DFT results

- layered perovskite Sr$_{4}$Ti$_{3}$O$_{10}$ (Ruddlesden-Popper type) with Pb occupying 1 of the Sr sites in every 2 formula units, unstressed P1 phase: r²SCAN+rVV10 (remark: not checked against measurements) effective co-ordination number of lead 7.2, greatest distance of any Pb atom from its ideal site 0.19 angstrom, average Ti bond length 1.951 angstrom, smallest nearest-neighbor distance around Ti 1.874 angstrom, effective co-ordination number of titanium 6, greatest distance of any Ti atom from its ideal site 0.05 angstrom